Calculated properties

According to DFT-HSE06, an O vacancy with Mg in place of Hf beside it near the interface of amorphous HfO2 on amorphous In2O3 (in the amorphous HfO$_{2}$, 0.0 Å away from interface 1) (remark: one site in one model; a lower structure may be missing; a hybrid's energy for a metal is a doubtful reference; not checked against measurements) has a passivation reaction energy (negative if exothermic) exchanging atoms with hcp Mg and hcp Hf (Fermi level at mid-gap of amorphous In2O3) of 5.63 eV.